{"compound": "ScPtCu", "space_group": "Cmcm", "method": "r2SCAN", "electron occupation of the 3d subshell per scandium atom": 1.9, "occupied Sc 3d band center relative to the Fermi level [eV]": -2.95, "electron occupation of the 5d subshell per platinum atom": 9.0, "occupied Pt 5d band center relative to the Fermi level [eV]": -3.77, "electron occupation of the 3d subshell per copper atom": 9.7, "occupied Cu 3d band center relative to the Fermi level [eV]": -3.05}
{"compound": "AgYGe2", "space_group": "P21/m, monoclinic", "method": "r2SCAN", "nearest-neighbour Ge–Ge distance [angstrom]": 2.44, "Ag–Ge nearest-neighbor distance [angstrom]": 2.65, "Y–Ge nearest-neighbor distance [angstrom]": 2.90}